PBE+D3(BJ) predicts that MoSSe3V (space group No. 156) ((0001) biaxial strain, ε = -1%) has a DOS within ~0.2 eV of E_F of 0.333 states/eV per atom, a spin polarisation in the vicinity of the Fermi level of -37.02 %, a maximum spin magnetic moment on a single atom of 0.732 Bohr magnetons, a total energy per atom referenced to zero strain of 2.525 meV per atom and an average in-plane normal stress (+ tensile, − compressive) of -2.164 GPa.
SevenNet-0 (machine-learned potential) gives Ni4MnAl3 (space group Im-3m) a cell volume per atom of 12 Å^3/atom.